Computed values

## LaGeNO2 (space group I212121, #24)
SCAN results
remark: doubtful: it includes the strain energy of another functional's geometry
formation enthalpy: -2.1 eV atom⁻¹

## CdZnSeTe (space group I-4m2)
MACE-MPA-0 (machine-learned potential) results
formation enthalpy: -0.6 eV atom⁻¹